Calculated properties

Measurements on K2B6O10 (phase not stated) find a formation enthalpy of -1107.4 kcal/mol (polycrystal, 298 K, solution calorimetry). Calculations on KB3O5 (P2_1/c) with MS2 yield a formation energy of -2.46 eV per atom.
With r²SCANh, we obtain for LuCo3 (R-3m) a formation energy of -0.11 eV per atom.